Simulation summary

compound; case; method; remark; result
hydroxylated α-Al2O3(0001), with 15.3 bridging OH per nm²; reaction O-H* + GeBr4 → O-GeBr3* + HBr (first ligand exchange), calculated in a cell of 1.37 square nanometers; HSE06-D3(BJ)//r²SCAN+rVV10; not checked against measurements; "binding energy of the reactant to the surface (negative if bound) -0.75 eV; overall reaction energy ΔE (isolated reactants → isolated products) 0.12 eV; reaction energy from separated reactants to separated products at the most favorable site found -0.24 eV"
OH/H-terminated Ge(100)-(2×1) (one of each per dimer, all OH on one side of the row); etch step (*Ge)2(*GeH)Ge(OH) + HF(g) → (*Ge)2GeF(OH) + *GeH2 (HF breaking the Ge-Ge dimer bond), at the Ge that loses its 2.51 Å bond, starting from O at 1.80 Å and Ge at 2.44, 2.45, 2.51 Å, 1.28 nm² surface cell; RPBE//r²SCAN+rVV10; not checked against measurements; "adsorption energy ΔE_ads of the unreacted species (more negative = more strongly bound) -0.49 eV; reaction energy ΔEr (product relative to isolated reactants) -0.05 eV"
bixbyite In2O3(111) ALD starting surface with 3.4 bridging hydroxyls (OH) per nm²; reaction O-H* + SnI4 → O-SnI3* + HI (first ligand exchange), cell cross-section 1.78 nm² parallel to the surface; HSE06-D3(BJ)//r²SCAN+rVV10; not checked against measurements; "E_ads of the unreacted molecule (negative = bound) -2.11 eV; reaction energy ΔE, separated reactants → separated products -0.07 eV; reaction energy at the most stable site found, from separated reactants to separated products -0.55 eV; E(adsorbed products) − E(separated reactants), before desorption -0.57 eV; E_des of the gaseous product 0.50 eV"
(101) surface of α-cristobalite SiO2 with a single-silanol density of 4.9 nm⁻²; etch step (*NH)SiF2(CH3) + HF(g) → *NH2 + SiF3(CH3)(g) (HF breaking the last Si-N back bond), computational cell spanning 1.63 nm² in the surface plane; HSE06-D3(BJ)//r²SCAN+rVV10; not checked against measurements; "adsorption energy ΔE_ads of the unreacted species (more negative = more strongly bound) -0.49 eV; overall reaction energy (isolated reactants to isolated products) -0.43 eV; reaction energy from separated reactants to separated products at the most favorable site found -0.54 eV; reaction energy ΔEr (free reactants to adsorbed products, desorption excluded) -0.94 eV; desorption energy of the gas-phase product 0.51 eV"
hydroxylated m-HfO2(001) surface with 7.6 nm⁻² of bridging OH; reaction O-H* + BCl3 → O-BCl2* + HCl (first ligand exchange), calculated in a cell of 1.06 square nanometers; RPBE//r²SCAN+rVV10; not checked against measurements; "binding energy of the reactant to the surface (negative if bound) -0.54 eV; overall reaction energy ΔE (isolated reactants → isolated products) -0.79 eV; energy of reaction with all products still adsorbed, relative to the isolated reactants -0.74 eV; desorption energy E_des of the gaseous product -0.04 eV"
bare (10-10)-oriented AlN substrate; etch step CF4(g) → CF2 (on 1 N) + 2 F (each on 1 Al), with the surface's Al-N formed, and Al-N parted (CF4 breaking its C-F bond), computational cell spanning 0.93 nm² in the surface plane; r²SCAN+rVV10; "not checked against measurements; crowded by its periodic images"; "adsorption energy ΔE_ads of the unreacted species (more negative = more strongly bound) -0.38 eV; reaction energy ΔEr (product relative to isolated reactants) -5.54 eV"
GaAs(110) with OH on every surface Ga and H on every surface As, one per atom; reaction O-H* + WF6 → O-WF5* + HF (first ligand exchange), cell cross-section 1.35 nm² parallel to the surface; RPBE//r²SCAN+rVV10; not checked against measurements; "E_ads of the unreacted molecule (negative = bound) 0.40 eV; reaction energy ΔE, separated reactants → separated products -0.20 eV; E(adsorbed products) − E(separated reactants), before desorption -0.54 eV; E_des of the gaseous product 0.34 eV"
bare GaN(10-10); "reaction N2H4(g) → N2H3* + H* (dissociative adsorption; N2H3 goes to the Ga atom and H to the N atom) at two top atoms that face each other across a trough (bare Ga and bare N), cell cross-section 1.32 nm² parallel to the surface"; ωB97M-V//r²SCAN+rVV10; not checked against measurements; "E_ads of the unreacted molecule (negative = bound) -2.11 eV; ΔE_rxn from the separated reactants to the product -2.66 eV"
β-Si3N4(0001) with 6.0 F and 6.0 NH per nm²; ligand transfer F* + AlCl3 → Cl* + AlFCl2, which hands Cl to a top Si atom (originally bonded to 3 N and 1 F), 1.50 nm² cell; HSE06-D3(BJ)//r²SCAN+rVV10; not checked against measurements; "adsorption energy E_ads prior to reaction, with negative values for exothermic adsorption -1.13 eV; overall reaction energy, separated reactants to separated products 0.32 eV; energy of the adsorbed products relative to the separated reactants, before desorption -0.82 eV; desorption energy (E_des) of the gas-phase product 1.14 eV"
ZnF2(110) with one added ZnF2 unit; ligand transfer F* + SiCl4 → Cl* + SiFCl3, which hands Cl to the added Zn atom (originally bonded to 5 F), simulation cell with a 1.65 nm² cross-section parallel to the surface; ωB97M-V//r²SCAN+rVV10; not checked against measurements; "adsorption energy E_ads prior to reaction, with negative values for exothermic adsorption -0.73 eV; energy of the adsorbed products relative to the separated reactants, before desorption -1.41 eV; energy of the separated products relative to the separated reactants, in the most stable surface configuration found -0.95 eV"
H-covered Si(110) surface, apart from the reacting sites; reaction SiH3Cl(g) → SiH3* + Cl* (dissociative adsorption) at two top atoms that face each other across a trough (bare Si and bare Si), cell cross-section 1.25 nm² parallel to the surface; r²SCAN+rVV10; not checked against measurements; "E_ads of the unreacted molecule (negative = bound) -0.24 eV; ΔE_rxn from the separated reactants to the product -2.34 eV"
Si0.5Ge0.5(100)-2×1 with one H saturating the dangling bond of each dimer atom; etch step (*Ge)(*Si)(*SiH)GeH + HCl(g) → (*Ge)(*SiH)GeHCl + *SiH (HCl breaking the Ge-Si back bond), at the Ge initially bonded to H (1.54 Å), Si (2.40 Å), Si (2.46 Å) and Ge (2.44 Å), breaking its 2.40 Å bond, 1.22 nm² cell; HSE06-D3(BJ)//r²SCAN+rVV10; "not checked against measurements; one random arrangement of the alloy"; "adsorption energy ΔE_ads of the unreacted species (more negative = more strongly bound) -0.22 eV; reaction energy ΔEr (product relative to isolated reactants) 0.05 eV"